Computed values

| compound | symmetry | theory | result | observed |
|---|---|---|---|---|
| K2Ga2S2TeSe | Pm | GGA-PBEsol | theoretical density 3.239 g/cc; mean nearest-neighbour distance 2.460 angstrom; lattice constant a 4.468 angstrom; b 3.949 angstrom; lattice constant c 14.21 angstrom; lattice parameter β (conventional cell) 92.71 ° | - |
| GeO | P213 | HSE | theoretical density 5.106 g/cc; mean nearest-neighbour distance 1.963 angstrom; lattice constant a 4.867 angstrom; average distance from Ge to its 3 nearest neighbors 1.963 angstrom | - |
| half-Heusler PdSbSc | F-43m, no. 216 | GGA-PBEsol | theoretical density 7.285 g/cc; mean nearest-neighbour distance 2.724 angstrom; lattice constant a 6.292 angstrom; average distance from the Sc site to its 4 nearest neighbors 2.724 angstrom | - |
| trigonal In₂O₃ | P31c, no. 159 | r²SCAN | theoretical density 6.764 g/cc; mean nearest-neighbour distance 2.090 angstrom; lattice constant a 7.464 angstrom; lattice constant c 5.651 angstrom; mean first-shell distance at the In site 2.131 angstrom | In2O3 (phase not stated): density = 7.179 g/cm³ (cubic) |